First-principles data

[HSE] rhombohedral BaFe2NbO6 (space group R3): net magnetization = 0.10 μB/atom
[GGA-PBEsol] ilmenite TiFeO3 (space group R-3), +2% uniaxial strain along [0001]: net magnetization = 0.80 μB/atom
[LAK] La2FeAlO6 (space group I4/m), +3% biaxial strain in the (110) plane: net magnetization = 0.50 μB/atom
[DFT-LDA] trigonal Mn2PBr (space group P3m1), cell parameters taken from Mn2PI: net magnetization = 0.05 μB/atom
[TPSS] fcc elemental iron (remark: not the ground state): net magnetization = 2.52 μB/atom; vs observed: Fe (fcc, Fm-3m): saturation moment per atom = 2.5 μB (film, metastable fcc, epitaxial, high-spin, lattice constant 3.65 A)
[DFT-LDA] monoclinic MnPS3 (manganese thiophosphate) (space group C2/m), biaxial ε_∥ = -3%, (001) plane: net magnetization = 0.00 μB/atom
[DFT-LDA] hexagonal InVTe4 (space group P-6m2), ferromagnetic (10-10) planes stacked antiferromagnetically: net magnetization = 0.00 μB/atom
[r²SCAN] hexagonal Ba3Mn2MoO9 (space group P63/mmc): net magnetization = 0.53 μB/atom
[r²SCAN] RbYCr2O6 (space group P4/mmm), -3.6% uniaxial strain along [100]: net magnetization = 0.40 μB/atom
[GGA-PBE] B1 gadolinium(III) nitride, under 4 GPa pressure: net magnetization = 3.50 μB/atom; vs observed: GdN (Fm-3m) at ambient pressure: saturation moment per atom = 3.5 μB
[optB86b-vdW] trigonal NbReS2Se2 (space group P3m1): net magnetization = 0.03 μB/atom
[r²SCAN] trigonal CrFeTe2 (space group P-3m1): net magnetization = 1.01 μB/atom